DFT results

r2SCAN run on CsBa2La18Cu32Au6 in R-3m (remark: the magnetic order is undecided) finished: magnetic moment per atom = 0.01 μ_B/atom
r2SCAN+rVV10 run on LiMg4SbTe3 in R3m finished: magnetic moment per atom = 0.00 μ_B/atom
r2SCAN+rVV10 run on KSr2Mg2S2F5 in I4/mmm finished: magnetic moment per atom = 0.00 μ_B/atom
r2SCAN run on NaSn2Sb2 in C2/m finished: magnetic moment per atom = 0.00 μ_B/atom
HSEsol run on ScTaN in P4/nmm finished: magnetic moment per atom = 0.00 μ_B/atom
r2SCAN run on Cs2Zr9Ru12Al5Sb2 in P-4m2 finished: magnetic moment per atom = 0.00 μ_B/atom
r2SCAN run on Li17EuTa18O35N in Cm (remark: the magnetic order is undecided) finished: magnetic moment per atom = 0.10 μ_B/atom
r2SCAN run on sodium tungsten oxide (Na3W4O12) in Im-3 finished: magnetic moment per atom = 0.00 μ_B/atom
r2SCAN run on Ba24In16P31Cl in P1 finished: magnetic moment per atom = 0.00 μ_B/atom
r2SCAN run on o'-P2O5 in Pnma finished: magnetic moment per atom = 0.00 μ_B/atom
r2SCAN+rVV10 run on ordered K0.25Na0.75PtAsS2 in P1 finished: magnetic moment per atom = 0.00 μ_B/atom
r2SCAN run on Ba4CaSi2Sb in I4/mcm (remark: the magnetic order is undecided) finished: magnetic moment per atom = 0.11 μ_B/atom